Task: estimate the PBE+U result for CaLuCrO$_{4}$ (space group Cmcm).
Answer: largest atomic spin magnetic moment 2.830 μB